DFT results

We ran r²SCAN on a film with its surfaces parallel to the (100) planes of BaRh2GeP (~8 Å thick, outermost Rh replaced by Co) and found that its N(E) within ~0.2 eV of E_F is 0.396 states/eV per atom.

We ran AM05 on the (110) surface of Zr2NbBi [P4/mmm] (10.4 Å film) (remark: doubtful: it includes the strain energy of another functional's geometry) and found that its surface formation energy is 1.39 J m-2.

When a film with its surfaces parallel to the (001) planes of ThN (~13 Å thick, outermost Th replaced by Ti) is calculated with HSE06, the N(E) within ~0.2 eV of E_F is 0.566 states/eV per atom.

When the (100) face of SrPd4In6 [I-42m] (thickness t = 10.5 Å) is calculated with PBEsol, the N(E) within ~0.2 eV of E_F is 0.575 states/eV per atom.

We ran r²SCAN on a neutral Ag vacancy (V_Ag) in Heusler ScAg2In (64-atom cell, μ_i = μ_i(pure element)) and found that its defect formation enthalpy ΔH_f is 0.56 eV.

We ran r²SCAN on a Lu atom occupying a Eu lattice site (Lu_Eu) (site 2 of 2) in Eu2SiS4 [P21/m] (12.5% Lu-doped) (remark: doubtful) and found that its M_tot per cell is 49.33 μB and its largest single-site spin moment (m_max) is 6.918 μB.

When neutral Ag on the Se site (Ag_Se) (3-fold site) in a sheet of AgBSe2 (32-atom cell, μ_i = μ_i(pure element)) is calculated with PBEsol, the defect formation enthalpy ΔH_f is 2.61 eV.

We ran AM05 on ScCuGe [P-62m] and found that its N(E) within ~0.4 eV of E_F is 0.229 states/eV per atom.

When the (11-20) face of Ag4Al3 [R-3m] (thickness t = 4.3 Å) is calculated with EAM (force field), the surface formation energy is 1.12 J m-2.

When YNiF5 [C2/c] is calculated with r2SCAN-L (remark: not the ground state), the largest single-site spin moment (m_max) is 1.746 μB.

When a Pd atom occupying an In lattice site (Pd_In) (3-fold site) in In3Se4 [R-3m] (1 of 12 replaced) is calculated with r2SCAN+rVV10 (remark: doubtful), the energy of substitution is 1.18 eV.

When a Sn atom occupying an Ir lattice site (Sn_Ir) in CsCl-type IrAl (1 of 16 replaced) is calculated with r2SCAN+rVV10 (remark: doubtful: it includes the strain energy of another functional's geometry), the energy of substitution is 4.94 eV.

When a film with its surfaces parallel to the (0001) planes of Ir3Rh (thickness t ≈ 11 Å) is calculated with HSE06, the calculated energy band gap is 0.00 eV.

When the (10-10) face of Cu2Al [P-3m1] (thickness t = 10.7 Å) is calculated with PBEsol+D3(BJ), the N(E) within ~0.2 eV of E_F is 0.337 states/eV per atom.

We ran HSE06 on Cd2ZnS2Te [Imm2] and found that its calculated E_g^dir is 1.419 eV.

When a (100) film of Ca2Ni2Ge (about 9 Å thick (on the ordered crystal's own axes), with Sr for the outermost Ca) is calculated with HSE06, the workfunction is 2.40 eV.

When TiRu4SiGe2 [Pmmm] is calculated with MACE-MPA-0 (machine-learned potential), the mean atomic volume is 13.6 Å^3/atom.

When Co substituting for Ge in stannite Cu2ZnGeSe4 [I-42m] (1 in 4) is calculated with LDA (remark: doubtful: the moment doesn't fit the electron count, so bands are partly filled on this k-mesh), the calculated energy of the lowest unoccupied state relative to the highest occupied state is 0.000 eV.

When the (10-10) face of Mg2Au4CuSn [R-3m] (thickness t = 5.3 Å) is calculated with vdW-DF2 (remark: doubtful), the N(E) within ~0.2 eV of E_F is 0.350 states/eV per atom.

When AlHfNbO6 [P42nm] is calculated with rMS-RPBEl, the directionally averaged hole effective mass (harmonic mean) is 1.954 m_e.

We ran v2-sregTM on Ba3Zn3Ga [P-1] and found that its N(E) within ~0.4 eV of E_F is 0.849 states/eV per atom.

When neutral La on the Ga site (La_Ga) in LaGa3 [P63/mmc] (cell size N_atoms = 24) is calculated with r²SCAN, the mean radial displacement of the defect's first coordination shell (positive outward) is -0.002 Å and the maximum atomic displacement in the host lattice is 0.294 Å.

When Y2Ga3ScN6 [C2] is calculated with r²SCAN, the mean atomic volume is 11.6 Å^3/atom.

When the (010) face of AgCu3Au4Sn4 [C2/m] (thickness t = 19.6 Å) is calculated with HISS, the workfunction is 4.73 eV.